With PBE, we obtain for Eu4H3Cl5 [P-42m] a heat of formation of -1.70 eV/atom. Calculations on RhI<sub>2</sub>Cl [C2/c] with r2SCAN+rVV10 yield a heat of formation of -0.54 eV/atom.